Simulation summary

Q: What does r²SCAN give for SrWN3 (P1)?
A: The volume is 14 Å³ per atom.

Q: What does r²SCAN give for Li4Cu3S4 (P3m1)?
A: The density is 3.16 g/cm³, the energy above competing phases is 196 meV/atom, the cohesive energy is 3.46 eV/atom and the states at Fermi level is 0.38 per eV per atom.

Task: estimate the HSE06 result for niobium pentabromide (NbBr5) (C2/m).
Answer: calculated least direct gap 2.48 eV

Q: What does LDA give for RuNb3S6 (P6322)?
A: The formation energy is -1.2 eV per atom.

Q: What does r²SCAN give for YBe2F7 (C2/m)?
A: The volume is 20 Å³ per atom.

Q: What does r²SCAN+D4 give for SiC3H9Cl (P21/m)?
A: The density is 1.17 g/cm³ and the energy above competing phases is 10 meV/atom.

Task: estimate the PBE result for CsLaTe4 (P4/nbm).
Answer: net magnetic moment 0.0 μB per atom

Q: What does PBE give for MgZnGe (P4/nmm)?
A: The bulk modulus is 59 GPa.

Q: What does r²SCAN give for TaMoBe4 (F-43m)?
A: The formation energy is -0.3 eV per atom.

Q: What does r²SCAN+rVV10 give for Cs2AuP7 (P1)?
A: The net magnetic moment is 0.0 μB per atom.

Q: What does r²SCAN give for Rh8B (Fm-3m)?
A: The volume is 13 Å³ per atom.

Task: estimate the r²SCAN result for Tl3CrS4 (I-43m).
Answer: net magnetic moment 0.1 μB per atom

Task: estimate the r²SCAN, of the electrons alone result for potassium azide (KN3) (C2/m).
Answer: refractive index 1.557 and birefringence 0.391
Measurements on KN3 (I4/mcm) find a size of the birefringence of 0.14 (at 589 nm, approximate value).

Q: What does r²SCAN+U give for CsTlV2F6 (P-6m2)?
A: The largest atomic moment is 2.21 μB, the magnetisation is 0.00 T and the lead of parallel spins over the best other order is -116 meV per magnetic atom.

Q: What does HSE06+D3 give for HgInAlTe4 (I-4)?
A: The formation energy is -0.4 eV per atom.

Task: estimate the DD-r²SCANH with spin-orbit coupling result for ScSeBr (Pmmn).
Answer: excess of the least direct gap over the band gap by DD-r2SCANH 0.05 eV

Task: estimate the PBE result for CrMnGaC (R3m).
Answer: density 6.92 g/cm³, energy above competing phases 44 meV/atom, cohesive energy 4.72 eV/atom and states at Fermi level 0.65 per eV per atom

Task: estimate the HSE06 result for CsAu2As (P41212).
Answer: calculated least direct gap 1.92 eV

Task: estimate the PBE result for Tl2TiCl6 (Fm-3m).
Answer: net magnetic moment 0.0 μB per atom

Q: What does r²SCAN give for Sr5P4 (Cmce)?
A: The calculated band gap is 1.1 eV.

Task: estimate the HSE06 result for zinc arsenide (Zn3As2) (P42/nmc).
Answer: calculated band gap 0.7 eV
In the lab, Zn3As2 (phase not stated) shows a band gap of 0.9 eV.

Task: estimate the r²SCAN+U+rVV10 result for nickel(III) hydroxide (Ni(OH)3) (R3).
Answer: volume 7 Å³ per atom

Q: What does HSE06 give for RaBaPbTeO6 (I-4)?
A: The net magnetic moment is 0.0 μB per atom.

Q: What does r²SCAN+U+rVV10 give for Fr7Fe2Cl11 (C2/m)?
A: The largest atomic moment is 3.57 μB, the magnetisation is 0.00 T and the lead of parallel spins over the best other order is -1 meV per magnetic atom.

Task: estimate the r²SCAN result for K2CuIO6 (R3).
Answer: largest atomic moment 0.98 μB, magnetisation 0.00 T and lead of parallel spins over the best other order -4 meV per magnetic atom

Task: estimate the r²SCAN result for CsRuF3 (P4/mmm).
Answer: density 5.36 g/cm³, energy above competing phases 358 meV/atom and cohesive energy 3.92 eV/atom

Task: estimate the r²SCAN result for Ni9Ga7 (I4/mmm).
Answer: volume 12 Å³ per atom

Q: What does r²SCAN give for B2 CoGa (Pm-3m)?
A: The density is 9.17 g/cm³, the energy above competing phases is -23 meV/atom, the cohesive energy is 3.97 eV/atom and the states at Fermi level is 0.31 per eV per atom.

Q: What does r²SCAN give for YSc2UO6 (Pmc21)?
A: The net magnetic moment is 0.0 μB per atom.

Task: estimate the r²SCAN result for Eu2Lu4Zn3Al3 (I4/mmm).
Answer: formation energy -0.4 eV per atom

Task: estimate the r²SCAN result for V3CAs (Cmcm).
Answer: density 6.65 g/cm³, cohesive energy 5.50 eV/atom and states at Fermi level 0.66 per eV per atom

Task: estimate the r²SCANh result for zinc blende scandium phosphide.
Answer: net magnetic moment 0.0 μB per atom